Crystal & Space group & System & Method & Remark & Result \\
\hline
Ag3SbS4 & Pmn21 & interstitial N & r2SCAN, against HSE06's band edges & - & donor transition level below the conduction band minimum 0.54 eV; acceptor CTL w.r.t. VBM 0.91 eV; deepest defect level measured from the nearest band edge 0.54 eV \\
ZrK4O4 & P-1 & H_i & r2SCAN+rVV10, against HSE06's band edges & - & donor transition level below the conduction band minimum 1.23 eV; acceptor CTL w.r.t. VBM 3.26 eV; deepest defect level measured from the nearest band edge 1.23 eV \\
pyrochlore Sc2Si2O7 & Fd-3m & interstitial K & r2SCAN, against HSE06's band edges & - & donor transition level below the conduction band minimum 1.15 eV; deepest defect level measured from the nearest band edge 1.15 eV \\
Ba7SrTi8O24 & I4mm & interstitial O & r2SCAN, against HSE06's band edges & - & donor transition level below the conduction band minimum 2.43 eV; acceptor CTL w.r.t. VBM 2.38 eV; deepest defect level measured from the nearest band edge 0.94 eV \\
Ag2GeTe2Se & Cmc21 & Mg_i & r2SCAN+rVV10, against HSE06's band edges & - & donor transition level below the conduction band minimum 0.44 eV; deepest defect level measured from the nearest band edge 0.15 eV \\
Zr2ON2 & C2/m & Mn on Zr's site & r2SCAN, against HSE06's band edges & - & donor transition level below the conduction band minimum 2.05 eV; acceptor CTL w.r.t. VBM 1.59 eV; deepest defect level measured from the nearest band edge 1.30 eV \\
γ-TeO2 & - & H_i & r2SCAN, against HSE06's band edges & - & donor transition level below the conduction band minimum 1.03 eV; deepest defect level measured from the nearest band edge 1.03 eV; acceptor CTL w.r.t. VBM 3.22 eV; formation energy of interstitial H⁺ with the Fermi level at the valence band maximum (H2 gas reference) -1.69 eV \\
SiO2 & Cm & As on Si's site & r2SCAN, against HSE06's band edges & - & donor transition level below the conduction band minimum 3.59 eV; acceptor CTL w.r.t. VBM 4.19 eV; deepest defect level measured from the nearest band edge 3.59 eV \\
ordered Cd0.25Zn0.75Se & P-43m & S_i & r2SCAN, against HSE06's band edges & - & donor transition level below the conduction band minimum 1.73 eV; deepest defect level measured from the nearest band edge 0.36 eV \\
As2Te2S & R-3m & interstitial F & r2SCAN+rVV10, against HSE06's band edges & relaxed again to a volume 8% larger than its try's & donor transition level below the conduction band minimum 0.60 eV; acceptor CTL w.r.t. VBM 0.41 eV; deepest defect level measured from the nearest band edge 0.41 eV \\
Al3Ca3SbSi2O14 & P321 & Zn_i & r2SCAN, against HSE06's band edges & - & donor transition level below the conduction band minimum 1.34 eV; deepest defect level measured from the nearest band edge 1.34 eV \\
SnAl2O5 & Cmcm & Co_Sn & r2SCAN, against HSE06's band edges & - & donor transition level below the conduction band minimum 3.84 eV; acceptor CTL w.r.t. VBM 2.14 eV; deepest defect level measured from the nearest band edge 2.14 eV \\
Bi2SrO4 & C2/m & Fe_Bi & r2SCAN+rVV10, against HSE06's band edges & - & donor transition level below the conduction band minimum 2.29 eV; acceptor CTL w.r.t. VBM 2.60 eV; deepest defect level measured from the nearest band edge 1.44 eV; defect luminescence band maximum 1.41 eV; classical barrier for nonradiative carrier capture 0.57 eV \\
perovskite GaYO3 & Pnma & Fe_i & r2SCAN, against HSE06's band edges & - & donor transition level below the conduction band minimum 1.14 eV; acceptor CTL w.r.t. VBM 5.49 eV; deepest defect level measured from the nearest band edge 2.40 eV \\
Ir3Si5 & P21/c & interstitial Fe & r2SCAN, against HSE06's band edges & - & donor transition level below the conduction band minimum 1.14 eV; deepest defect level measured from the nearest band edge 0.35 eV \\
YAl2N3 & Cmc21 & interstitial Mg & a hydrogen-like model (on r2SCAN's band mass) & a hydrogen-like estimate & donor transition level below the conduction band minimum 0.05 eV; deepest defect level measured from the nearest band edge 0.21 eV \\
CdI2-type SiS2 & P-3m1 & As on S's site & r2SCAN+rVV10, against HSE06's band edges & - & donor transition level below the conduction band minimum 0.97 eV; acceptor CTL w.r.t. VBM 1.25 eV; deepest defect level measured from the nearest band edge 0.97 eV \\
CuHg2AlS4 & I-4 & interstitial H & a hydrogen-like model (on r2SCAN's band mass) & a hydrogen-like estimate & donor transition level below the conduction band minimum 0.01 eV; deepest defect level measured from the nearest band edge 0.01 eV \\
ordered Mg0.5Zn0.5Se & Pmn21 & C_Se & r2SCAN+rVV10, against HSE06's band edges & - & donor transition level below the conduction band minimum 2.62 eV; deepest defect level measured from the nearest band edge 0.89 eV \\
Zr3Ca2O8 & C2/m & Na_i & r2SCAN, against HSE06's band edges & - & donor transition level below the conduction band minimum 0.61 eV; deepest defect level measured from the nearest band edge 0.61 eV \\
CdAg2SiSe2S2 & C2 & P_S & r2SCAN, against HSE06's band edges & - & donor transition level below the conduction band minimum 1.53 eV; deepest defect level measured from the nearest band edge 0.68 eV; dopant acceptor level above the VBM 1.04 eV \\
SrNb8O14 & Pbam & interstitial Na & a hydrogen-like model (on r2SCAN's band mass) & a hydrogen-like estimate & donor transition level below the conduction band minimum 0.03 eV; deepest defect level measured from the nearest band edge 0.03 eV \\
Mo3Y2O12 & Pba2 & Pt_Y & r2SCAN, against HSE06's band edges & - & donor transition level below the conduction band minimum 3.00 eV; acceptor CTL w.r.t. VBM 2.07 eV; deepest defect level measured from the nearest band edge 2.07 eV \\
Sn3In4O12 & P-1 & Ag_In & r2SCAN, against HSE06's band edges & - & donor transition level below the conduction band minimum 1.61 eV; acceptor CTL w.r.t. VBM 2.13 eV; deepest defect level measured from the nearest band edge 1.15 eV \\